DFT results

A thin (0001)-oriented layer of Rh2Co (~13 Å thick ({111} of the parent cubic lattice), outermost Rh replaced by Ag) was studied in HSE12s, where its calculated band gap equals 0.00 eV.
Ti3Nb2 [I4/mmm] was studied in GGA-PBEsol, where its calculated band gap equals 0.00 eV.
SrBi2O4 [C2/m] was studied in HSE06+D3, where its calculated band gap equals 3.96 eV.
A (0001) film of MgAg3In3 (about 11 Å thick (on the ordered crystal's own axes), with Zn for the outermost In) was studied in HSE12+SOC, where its calculated band gap equals 0.00 eV.